Calculated properties

formula	symmetry	system	functional	remark	result
amorphous In-Ga-Zn-O (In:Ga:Zn = 3:1:2)	-	Ga atom (bonded to 4 O; 3.64 Å from the defect) at interstitial H (charge -1; as H on metal; nearest metals Zn at 1.8 Å, In at 1.9 Å, In at 2.8 Å, Zn at 3.1 Å and Ga at 3.3 Å)	r²SCAN	such values missed their lab check; a learned potential made the glass; usually not the lowest form at this charge	⁷¹Ga C_Q 25.6 MHz; EFG asymmetry parameter η 0.49
amorphous InGaZnO4 of low density (4.75 g/cm³)	-	Ga atom (bonded to 4 O at 1.80 to 1.94 Å), defect-free, quenched sample 2	HSE06 on r²SCAN geometries	such values missed their lab check; a learned potential made the glass	⁷¹Ga C_Q -20.0 MHz
wurtzite Ga0.75Sc0.25N with La on 12.5% of the cation sites	-	stress-free, one quasi-random Ga30Sc12La6N48 cell, single domain	LDA	not checked against measurements	elastic tensor component C<sub>11</sub> 225 GPa; elastic tensor component C<sub>12</sub> 133 GPa; elastic tensor component C<sub>13</sub> 113 GPa; elastic tensor component C<sub>33</sub> 203 GPa; elastic tensor component C<sub>44</sub> 61 GPa
P substituting for Si at the coincidence interface of C54 TiSi2(001) with Si-terminated 3C-SiC(111)	-	0.59 nm² per solute atom, 3:7 coincidence of surface unit cells, 10.7° in-plane rotation, strain in SiC of 1.6% and 1%, a-axis shortest and c-axis longest	RPBE	not checked against measurements; an idealized interface, with no sites tried inside the SiC	segregation energy at the most stable site, relative to a substitutional site in bulk TiSi<sub>2</sub> (negative = favorable segregation) -0.13 eV
C_i at the asymmetric Σ27 GB of fcc Cu, (1 -4 1)/(-11 -4 5), θ = 35.4°	-	site ranked 35 of 65 by stability with a machine-learned interatomic potential (1 = most stable), 1.23 solute atoms/nm²	LAK + Landauer transport	the same calculation in r2SCAN missed its lab check on pure metals' clean boundaries	increase in resistance-area product over the clean boundary 0.155 fΩ m²; areal resistance 0.326 fΩ m²; mean electron reflection probability 26.9 %; area-normalized Landauer conductance 0.8251 ×10¹⁵ S/m²
van der Waals stack of 4 WSe<sub>2</sub> monolayers in the sequence AbA–BaB–AbA–BaB	-	site letters run upward through the stack, cations lowercase and anions uppercase	r²SCAN+rVV10	not checked against measurements	average electrostatic potential at the atoms of layer 2 relative to those of layer 1 (layers numbered from the bottom) 7.3 mV; transferred electron density Δn from layer 1 (lower) to layer 2 (upper) -0.09 ×10¹² cm⁻²; average electrostatic potential at the atoms of layer 3 relative to those of layer 2 (layers numbered from the bottom) 0.0 mV; transferred electron density Δn from layer 2 (lower) to layer 3 (upper) 0.00 ×10¹² cm⁻²; average electrostatic potential at the atoms of layer 4 relative to those of layer 3 (layers numbered from the bottom) -7.3 mV; transferred electron density Δn from layer 3 (lower) to layer 4 (upper) 0.09 ×10¹² cm⁻²
Ge	Fd-3m, no. 227	stretched along [110], otherwise unconstrained	r²SCAN	-	transverse strain perpendicular to the loading direction and to [001] at 1% tensile strain 0.0 %; transverse strain perpendicular to the loading direction and to [001] at 2.5% tensile strain 0.0 %; transverse strain perpendicular to the loading direction and to [001] at 5% tensile strain -0.1 %; transverse strain perpendicular to the loading direction and to [001] at 7.5% tensile strain -0.1 %; transverse strain perpendicular to the loading direction and to [001] at 10% tensile strain -0.1 %; transverse strain perpendicular to the loading direction and to [001] at 12.5% tensile strain 0.0 %
silicon (amorphous, hydrogenated, 10 at.% H, cell formula H<sub>12</sub>Si<sub>108</sub>)	-	reaction Si-Si + HF → Si-F + H-Si of one molecule with one Si-Si bond, at a 2.36 Å bond chosen as representative, where the Si under attack is bound to 4 Si and the departing Si to 4 Si, the latter's back bonds at 88°, 102° and 111° to the bond	r²SCAN+rVV10	not checked against measurements; a learned potential made the glass; some cells of the glass have a lower form	energy of the molecular precursor state relative to the gas-phase molecule plus the empty glass 0.59 eV
a free-standing (011) film of 8 cation layers cut from antipolar orthorhombic (Pbca) HfO2	-	indexed on a 10.0 × 5.2 × 5.0 Å cell, with 3 H2O taken up on each face per 72 Å² cell	r²SCAN+rVV10	not checked against measurements; sensitive to the arrangement of H; the k-mesh can miss a band edge	average ionization potential of the two surfaces 6.83 eV; EA (average of both surfaces) 2.02 eV; theoretical band gap (counting any surface states) 4.80 eV
an isolated pair of neutral C and Na atoms	-	lowest electronic state found, classical scattering by the repulsive part of the potential, by centre-of-mass energy	scalar-relativistic PBE0	not checked against measurements	diffusion cross-section Q⁽¹⁾ at E = 100 eV 1.52 Å²; diffusion cross-section Q⁽¹⁾ at E = 300 eV 0.773 Å²; diffusion cross-section Q⁽¹⁾ at E = 1000 eV 0.314 Å²; diffusion cross-section Q⁽¹⁾ at E = 3000 eV 0.106 Å²
InN (indium nitride)	P6<sub>3</sub>mc, no. 186	Cu on an interstitial site at the growth-type I1 stacking fault on (0001), q = +1	PBEsol on r²SCAN geometries	not checked against measurements	minimum segregation energy over sites in the planar fault, for the side of the polar fault on which the defect has the lower energy, negative if bound to the fault -0.089 eV
Ag_Pd defect 4.5 Å below the Pd(111) surface	-	-	RPBE on rescaled rev-vdW-DF2 geometries	the same calculation in rev-vdW-DF2 missed its lab check on pure metals	Ag_Pd defect formation energy with chemical potentials from solid Ag and solid Pd -0.02 eV